DFT results

r2SCAN predicts that In2GaAlP4 in P-4m2 (+1% equibiaxial strain in (001), other strain components zero) has a ⟨dNN⟩ of 2.441 Å, a d_min(P–first shell) of 2.402 Å and a distance from phosphorus to the furthest atom in its first coordination sphere of 2.551 Å. r2SCAN gives K2TaNbO6 in Amm2 (remark: doubtful) a ⟨dNN⟩ of 2.113 Å and a minimum pair distance r_min around Nb sites of 1.889 Å.